DFT results

Formula & Symmetry & System & Theory & Remark & Result \\
\hline
triclinic Sc$_{3}$In$_{3}$Sn$_{2}$GeAl$_{3}$ & P-1, triclinic & - & DFT-r2SCAN & - & crystallographic density D$_{x}$ 5.834 g/cm^3; mean NN distance 2.924 Å; a-axis lattice constant 5.943 Å; cell length b 6.288 Å; unit-cell parameter c 7.540 Å; mean Sn–neighbor distance (12 nearest neighbors) 3.102 Å \\
tetragonal AgYSr$_{2}$F$_{8}$ & I4/mmm, tetragonal & - & DFT-HSE06 & - & calculated energy band gap 5.40 eV \\
orthorhombic VTi & Imma, orthorhombic & - & DFT-PBEsol & - & wavenumber of the lowest-lying optical phonon at the Brillouin zone centre (negative if imaginary) -25.39 1/cm \\
orthorhombic Ag$_{3}$La$_{2}$Si & Pmm2, orthorhombic & - & DFT-r2SCAN & doubtful: it relaxed to a cell whose proportions differ from the given one's by over 8% & wavenumber of the lowest-lying optical phonon at the Brillouin zone centre (negative if imaginary) 49.78 1/cm \\
cubic GaCu$_{2}$Mn & Fm-3m, cubic & - & PBEsol+DMFT & - & calculated energy band gap 0.00 eV \\
Mg2YLu2In & P3m1 & - & MACE-MPA-0 (machine-learned potential) & - & V/N 26.0 Å^3/atom \\
rhombohedral SnCu$_{2}$Sb & R-3m, rhombohedral & constrained to the Au$_{2}$SnSb lattice & DFT (LDA) & - & calculated energy band gap 0.00 eV \\
B19 AuTi & Pmma, orthorhombic & - & LAK & - & net magnetization 0.59 μB per atom \\
tetragonal Sr$_{2}$OTe & P4/nmm, tetragonal & - & MS-B86bl & - & V/N 28.3 Å^3/atom \\
orthorhombic Cu$_{4}$CdLi$_{5}$ & Cmmm, orthorhombic & - & DFT-PBEsol & - & wavenumber of the lowest-lying optical phonon at the Brillouin zone centre (negative if imaginary) 57.57 1/cm \\
orthorhombic RhAlMo$_{2}$ & Pmm2, orthorhombic & - & DFT-HSE06 & - & electronic DOS in a window of about ±0.2 eV centered on the Fermi energy 0.432 states/eV per atom; mean Fermi velocity ⟨v$_{F}$⟩ 4.589 10⁵ m/s \\
trigonal VSTe & P3m1, trigonal & - & r2SCAN+rVV10 & - & wavenumber of the lowest-lying optical phonon at the Brillouin zone centre (negative if imaginary) 19.81 1/cm \\
orthorhombic SnS$_{2}$ (tin(IV) sulfide) & Pbcn, orthorhombic & - & rSCAN & - & V/N 22.3 Å^3/atom \\
wolframite-type NiMoO4 & P2/c & -1.2% uniaxial strain along [100] & DFT-r2SCAN & not the ground state & net magnetization 0.33 μB per atom \\
monoclinic ordered Mg$_{0.25}$Cd$_{0.75}$S$_{0.75}$Se$_{0.25}$ & Pm, monoclinic & - & r2SCANh+SOC & - & calculated energy band gap 2.29 eV \\
Rh3PdPt2O6 & C2/m & - & DFT-PBEsol & - & electronic DOS in a window of about ±0.4 eV centered on the Fermi energy 0.255 states/eV per atom; polycrystalline shear modulus in the Voigt-Reuss-Hill approximation 62.09 GPa; Hill-averaged Young's modulus 170.3 GPa; highest zone-center phonon frequency of the computed cell 681.8 1/cm; energy relative to the composition-weighted average of RhPdO$_{2}$ and RhPtO$_{2}$ in their R-3m forms 2.033 meV per atom; Poisson's ratio ν$_{H}$ in the Hill approximation 0.372 \\